Y2TiMoO8 (I-4) by PBEsol => CBM effective mass 2.70 m0
BeMg4Se3Te2 (Imm2) by r2SCAN => CBM effective mass 0.24 m0
BaMgTeSe (Pm) by PBEsol+D3(BJ) => CBM effective mass 0.51 m0
RhSc2AlS6 (R-3) by r2SCAN => CBM effective mass 1.14 m0
Na3Sr2CaAsSb2 (Amm2) by PBEsol => CBM effective mass 0.13 m0
BaCa2Br6 (P-31m) by TASK => CBM effective mass 1.13 m0
Ga4Al2Sb3As3 (P-4m2) by LAK => CBM effective mass 0.09 m0
Mg2CdZn2Te5 (Imm2) by PBEsol => CBM effective mass 0.11 m0
Pb5S3Te2 (C2/m) by AK13 (remark: doubtful) => CBM effective mass 0.24 m0
Zr4Rh4Bi3Sb (P-43m) by optB88-vdW => CBM effective mass 1.65 m0
Ga3Al2P4Sb (R3m) by HSE06 => CBM effective mass 0.35 m0
RaPbWO6 (P312) by r2SCAN => CBM effective mass 0.46 m0
Rb4SeSO6 (P3m1) by r2SCAN => CBM effective mass 2.30 m0
MgCd3SeTeS2 (Amm2) by r2SCAN => CBM effective mass 0.15 m0
Pb2Cl5F (I4mm) by vdW-DF (remark: doubtful: it relaxed to a cell whose proportions differ from the given one's by over 8%) => CBM effective mass 0.88 m0
BaSrNBr (R3m) by HSE06 => CBM effective mass 0.64 m0
BaTeF6 (Fm-3m) by PBEsol (remark: doubtful: two programs disagree under PBEsol) => CBM effective mass 1.32 m0
Hg2PI2 (P-1) by LDA (remark: doubtful) => CBM effective mass 0.46 m0
half-Heusler TiPdGe by PBEsol => CBM effective mass 1.13 m0
HgP2 (Pna2_1) by MN15-L => CBM effective mass 0.55 m0
NaIn2GaF6 (Fm-3m) by MS1 => CBM effective mass 0.49 m0
CaWSe4 (I41/a) by TASK => CBM effective mass 0.90 m0
CsKLi2ZrS4 (P2) by PBEsol (remark: doubtful) => CBM effective mass 1.42 m0
Hg3SbI3 (Pm) by PBEsol (remark: doubtful: the gap is so narrow that the bands may be inverted) => CBM effective mass 0.05 m0